Computed values

Calculations on FeSiO3 (space group C2/c) with r2SCAN+U yield a G-modulus of 40 GPa and an E of 103 GPa. Measurements on FeSiO3 (ferrosilite, Pbca) find a shear modulus of 54 GPa.

Calculations on GaNi2Ge3 (space group R3m) with r2SCAN yield a G-modulus of 45 GPa and an E of 120 GPa.

Calculations on PtTe4 (space group P2/m) with r2SCAN+rVV10 yield a G-modulus of 21 GPa and an E of 54 GPa.

Calculations on NbSbO5 (space group Cc) with r2SCAN yield a G-modulus of 80 GPa and an E of 201 GPa.

Calculations on Ba2PN3 (space group Cmcm) with r2SCAN yield a G-modulus of 41 GPa and an E of 107 GPa.

With PBEsol, we obtain for Ga16PtCa7Se16S16 (space group P2) a G-modulus of 21 GPa and an E of 52 GPa.

Calculations on Al2Zr12BaGe (space group Cmcm) with r2SCAN yield a G-modulus of 33 GPa and an E of 82 GPa.

Calculations on TaZnCuTe4 (space group I222) with r2SCAN+rVV10 yield a G-modulus of 15 GPa and an E of 38 GPa.

With r2SCAN, we obtain for Cs3BSe3 (space group R-3c) a G-modulus of 6 GPa and an E of 15 GPa.

Calculations on Ta2TiC2 (space group R-3m) with r2SCAN yield a G-modulus of 174 GPa and an E of 427 GPa.

Calculations on Cr2N (space group Pbcn) with r2SCAN yield a G-modulus of 127 GPa and an E of 300 GPa. In experiments on Cr2N (hexagonal, P-31m), the Young's modulus is 313.8 GPa.

With r2SCAN, we obtain for SnAl2BeN4 (space group I-42m) a G-modulus of 115 GPa and an E of 285 GPa.

Calculations on TlCoO4H2 (space group Pc) with r2SCAN+rVV10 yield a G-modulus of 37 GPa and an E of 98 GPa.

Calculations on ZrIrZn (space group Cmcm) with LDA yield a G-modulus of 66 GPa and an E of 177 GPa.

With r2SCAN, we obtain for ordered Ga0.25Al1.75O3 (space group R-3) a G-modulus of 155 GPa and an E of 386 GPa.

With r2SCAN, we obtain for TiO2 (space group Pbca) a G-modulus of 108 GPa and an E of 275 GPa. In the lab, TiO2 (rutile, P42/mnm) shows a shear modulus of 110 GPa (298 K) and a Young's modulus of 283 GPa (ceramic).